Simulation summary

Interstitial Si in C (Fd-3m) (charge -1, 1 unpaired electron, no free-carrier scattering, 1e20 defects/cm³) was studied in r2SCAN + T-matrix and Boltzmann transport (remark: this method missed its lab check on dopants that give free carriers; leaves out scattering by the defect's spin or reorientation), where its lattice thermal conductivity reduction at 300 K equals 76 % and its added lattice thermal resistivity Δ(1/κ_L) at 300 K equals 1.4 m K/kW.

Within HSE06-D3(BJ)//r2SCAN+rVV10, the reaction O-H* + HfBr4 → O-HfBr3* + HBr (first ligand exchange) on hydroxylated α-Al2O3(0001), with 15.3 bridging OH per nm² (1.37 nm² cell) (remark: r2SCAN+rVV10 missed its lab check on barriers; a lower path may exist) is found to have an E_a from the adsorbed state of 1.63 eV, a saddle-point energy relative to the separated reactants of -1.52 eV and a ΔE‡_rev (adsorbed products) of 0.97 eV.